formula  system  theory  remark  result
In–P bond oxidation in In(OH)2(H2O)-PH2 (InP cluster model) by aqueous H2O2  alternative path (not the lowest found) via multi-step oxidation, 3 extra explicit waters, 1 M etchant  PBE0-D3(BJ)/SMD//B3LYP-D4  this method missed its lab check; the metal has fewer neighbors than in many solids, so may react far more easily than its film; the metal may hold too few waters; ωB97M-V's barriers on metals are below measured ones  overall free-energy barrier ΔG‡ (25 °C, largest climb from the reactants or any earlier minimum) 109.8 kJ mol⁻¹
hydrolytic Si–N scission mediated by aqueous H3PO4 in a Si(NH2)(OH)2-NH2 cluster representing silicon nitride  3 additional explicit water molecules, 1 M etchant, associative mechanism  PBE0-D3(BJ)/SMD//B3LYP-D4  this method missed its lab check; ωB97M-V's Si-N barriers are far below those from measured etch rates  overall free-energy barrier ΔG‡ (25 °C, largest climb from the reactants or any earlier minimum) 28.6 kJ mol⁻¹; log₁₀(k_TST/s⁻¹) per bond (25 °C, [etchant] = 1 M) 7.8
aqueous cleavage of the Al-O bond of [Al(OH)3-OSi(OH)3]⁻ (a cluster model of a silicate of Al) by water  hydrolysis in pure water, 3 additional explicit water molecules  ωB97M-V/SMD//B3LYP-D4  this method missed its lab check; the metal has fewer neighbors than in many solids, so may react far more easily than its film; the metal may hold too few waters; ωB97M-V's barriers on metals are below measured ones; forms with a further bridge, which can be much lower, were left out  overall free-energy barrier ΔG‡ (25 °C, largest climb from the reactants or any earlier minimum) 73.1 kJ mol⁻¹; log10 of the reaction rate per bond in 1/s from the Eyring equation for pure water at 25 °C 0.0
the aqueous cleavage of the B-O bond of BF2-OSi(OH)3 (a cluster model of borosilicate glass) by H3PO4  3 further explicit waters, etchant at 1 mol/L, an alternative to the lowest path found, associative path  r2SCAN-D4/SMD//B3LYP-D4  this method missed its lab check; rough, as a constrained structure stands in for a saddle  overall free-energy barrier ΔG‡ (25 °C, largest climb from the reactants or any earlier minimum) 72.7 kJ mol⁻¹
hydrolytic cleavage of the silicon–oxygen bond of the SiO2 model compound Si(OSiH3)2Cl-OSiH3 facilitated by aqueous H3PO4  extra explicit waters: 3, etchant: 1 M, mechanism: associative, path: alternative to the lowest found  ωB97M-V/SMD//B3LYP-D4  this method missed its lab check; a structure keeps a stray imaginary mode  overall free-energy barrier ΔG‡ (25 °C, largest climb from the reactants or any earlier minimum) 84.4 kJ mol⁻¹
oxidation of the Si–H bond in the SiGe cluster model Si(GeH3)(SiH3)2–H by HO2⁻ in water  concerted oxidation pathway, an alternative to the lowest one located, 3 additional explicit waters, etchant concentration 1 mol/L  PBE0-D3(BJ)/SMD//B3LYP-D4  this method missed its lab check  overall free-energy barrier ΔG‡ (25 °C, largest climb from the reactants or any earlier minimum) 83.5 kJ mol⁻¹
aqueous-phase reaction of OH⁻ with the hydrogen-terminated Si10 cage that cleaves the SiH(OH)-Si bond at an edge site representing the (100) surface  3 additional explicit water molecules, 1 M etchant, direct pathway without an adduct, not the lowest path found  ωB97M-V/C-PCM//B3LYP-D4  this method missed its lab check  overall free-energy barrier ΔG‡ (25 °C, largest climb from the reactants or any earlier minimum) 57.9 kJ mol⁻¹
Ge(SiH3)F2-H + OH⁻ (aqueous Ge-H cleavage, SiGe cluster model)  extra explicit waters: 3, etchant: 1 M, mechanism: associative, path: alternative to the lowest found  ωB97M-V/SMD//B3LYP-D4  this method missed its lab check; rough, as a constrained structure stands in for a saddle; ωB97M-V's barriers for Ge and SiGe are far above those from measured etch rates  overall free-energy barrier ΔG‡ (25 °C, largest climb from the reactants or any earlier minimum) 137.8 kJ mol⁻¹